First-principles data

formula; symmetry; system; functional; remark; result
chlorine-terminated Si(001)-2×1 surface with one carbon atom just beneath the reaction site; -; "reaction H2(g) + Cl* → H* + HCl(g) (exchange with a surface group; the two bonds swap partners) at a surface Si atom, 2.36 nm² surface cell"; ωB97M-V//r²SCAN+rVV10 with a CCSD(T) cluster correction; not checked against measurements; "adsorption energy before reaction (negative if bound) -0.04 eV; reaction energy (from the separated reactants to the separated products) 0.67 eV; reaction energy (from the separated reactants to the adsorbed products, before desorption) 0.52 eV; desorption energy of the gaseous product 0.15 eV"
bare (111)-oriented rhodium surface; -; "C atom (in CO; bonded to O, and to 3 Rh of the surface; one of 2 alike) of reacted W(CO)6 (split into C4O4W (on Rh) and 2 × CO (on Rh)), 1.01 nm⁻² coverage"; r²SCAN+rVV10; other products may be lower; "bond length C-O 1.18 Å; shortest bond length C-Rh (to the surface) 2.05 Å; longest bond length C-Rh (to the surface) 2.08 Å; height above the adsorbate-free surface's top heavy atom 1.4 Å"
substitutional Ta on the Ru site in amorphous Ru37Ta37N26; -; sample mean, one value per site; r2SCAN meta-GGA; "not checked against measurements; a learned potential made the glass; only 2 sites gave a value"; substitution energy (against bulk Ta and bulk Ru) -0.03 eV
the Σ35 (513)[11-2] symmetric tilt grain boundary in rock-salt TiC; -; -; RPBE; not checked against measurements; grain boundary energy 2.041 J/m²
wurtzite GaN; -; N self-interstitial, charge 0, spin 1/2, about Cs symmetry, nucleus: N with 4 Ga at 1.92 to 1.97 Å, 3.77 Å from the atom with the most spin, mean of 2 alike; DD-PBE0 on HSE06 geometries; -; "isotropic ¹⁴N hyperfine coupling a 5.11 MHz; axial ¹⁴N hyperfine coupling b (A∥ = a + 2b) 1.37 MHz; quadrupole coupling eQVzz/h of ¹⁴N -0.69 MHz; net spin on the atom (in its Voronoi cell) 0.024 electrons"
amorphous In-Ga-Zn oxide (In:Ga:Zn = 1:3:2); -; "Zn atom (bonded to 4 O; 3.52 Å from the defect) at an O vacancy holding two H (charge 0; as two H on metals; the missing O was bonded to 2 In and 1 Ga; nearest metals In at 1.8 Å, Ga at 1.8 Å, In at 2.3 Å, Ga at 3.1 Å and Ga at 3.2 Å)"; r2SCAN meta-GGA; "such values missed their lab check; a learned potential made the glass"; "quadrupole coupling C_Q of ⁶⁷Zn 15.7 MHz; field-gradient asymmetry η 0.84"
Ge(100)-(2×1), with one H on each dimer atom; -; butanethiol adsorbed, 1.28 nm² cell, gas at 10 Pa; transition-state theory on HSE06-D3(BJ)//r²SCAN+rVV10; not checked against measurements; log10 of the equilibrium fractional coverage by the intact molecule, ignoring reactions (250 °C) -8.2
t-ZrO2 (space group P42/nmc) with 6.25% Ge placed in adjacent cation planes in turn, the planes perpendicular to c of the polar phase; -; unstrained Zr30Ge2O64 supercell; r²SCAN+rVV10; not checked against measurements; "shortest edge of the pseudocubic cell 5.064 Å; middle edge of the pseudocubic cell 5.076 Å; longest edge of the pseudocubic cell 5.195 Å"
dissociative electron attachment to gas-phase GeF3(OH) yielding GeF2(OH)⁻ + F; -; -; ωB97M-V//ωB97X-D3(BJ); not checked against measurements; thermochemical threshold energy at 0 K 1.90 eV
the reaction SiI2N(C(CH3)(NCH(CH3)2))(CH(CH3)2)* → SiIN(C(CH3)(NCH(CH3)2))(CH(CH3)2)* + I* on Ni-terminated δ-Ni2Si(100) (axes b < a < c); -; -; RPBE//rev-vdW-DF2; not checked against measurements; reaction energy (each species adsorbed separately) -1.37 eV
CH3CH2CH2CH3 on Co/Si-terminated CoSi(100); -; -; rev-vdW-DF2; this method missed its lab check; "adsorption energy (negative if bound) -0.56 eV; formation energy (against CH4(g) and H2(g)) 1.39 eV"
compacted SiO2 glass; -; one NO molecule, lowest-energy solute site in one amorphous cell, centred 2.85 Å from the nearest atom of the solute-free host, minimum solute–host separation r(N–O) = 2.70 Å; r²SCAN on r²SCAN+rVV10 geometries; "not checked against measurements; the glass is a bond-switching model; the search can miss sites where the gas takes an electron or reacts"; solution energy (from the free gas, negative if bound) -0.04 eV
amorphous In-Ga-Zn oxide (In:Ga:Zn = 1:2:1); -; "Ga atom (bonded to 4 O; 3.96 Å from the defect) at an O vacancy holding one H (charge +1; as H on metal; the missing O was bonded to 1 Ga and 3 Zn; nearest metals Zn at 1.7 Å, Zn at 1.9 Å, Zn at 2.1 Å, Ga at 2.7 Å and In at 3.5 Å)"; r2SCAN meta-GGA; "such values missed their lab check; a learned potential made the glass"; "quadrupole coupling C_Q of ⁷¹Ga 13.0 MHz; field-gradient asymmetry η 0.42"
Hf + Pb system (two neutral atoms in free space); -; lowest-energy state found, ratio of the interatomic potential to the unscreened nuclear repulsion; scalar-relativistic r²SCAN; "not checked against measurements; lacks spin-orbit coupling, which matters here"; "screening function (2 Å apart) 8.38e-05; screening function (2.2 Å apart) 4.67e-07; screening function (2.4 Å apart) -3.99e-05"
C; Fd-3m, cubic; 90° Shockley partials, Burgers vector 1/6⟨112⟩, line along ⟨110⟩, glide plane (111), core structure: glide set, with the double-period reconstruction, dipole array with cores 12 Å apart; dielectric-dependent r²SCAN hybrid on r²SCAN geometries; not checked against measurements; line energy (core, elastic and stacking fault parts) 2.072 eV/Å
gas-phase reaction Hf(MeCp)I3 → Hf(MeCp)I2 + I; -; -; CCSD(T)//PBE0-D3(BJ); not checked against measurements; bond dissociation enthalpy at 298 K 344.3 kJ/mol